Task: estimate the one-shot HSE06 on r2SCAN+rVV10 orbitals and geometries result for a freestanding (0001)-oriented film of wurtzite ZnO (P63mc, 7 cation layers thick) (2×2 cell (36 Å²), OH⁻ on the +P face and H⁺ on the −P face, 2 each, 1 Ca-for-Zn substitution(s) in the middle layers) (remark: not checked against measurements).
Answer: solution energy (taking up rock-salt CaO and giving off wurtzite ZnO) 0.742 eV per Ca